[r2SCAN] Ba8AuIn2 (C2/m): elastic constant C46 = 1.9 GPa
[r2SCAN] CuRu2(P2O7)2 (P-1): elastic constant C45 = -22.5 GPa, elastic constant C46 = -6.3 GPa, elastic constant C56 = 14.6 GPa
[r2SCAN] BaI2·2H2O (C2/c): elastic constant C44 = 11.5 GPa, elastic constant C55 = 12.8 GPa, elastic constant C66 = 12.9 GPa, elastic constant C15 = 7.4 GPa, elastic constant C25 = 1.5 GPa, elastic constant C35 = -6.4 GPa
[r2SCAN] Sr2Fe2Si2C (C2/m): elastic constant C11 = 142 GPa, elastic constant C12 = 4.4 GPa, elastic constant C13 = 20.3 GPa, elastic constant C22 = 136 GPa, elastic constant C23 = 35.6 GPa, elastic constant C33 = 92.6 GPa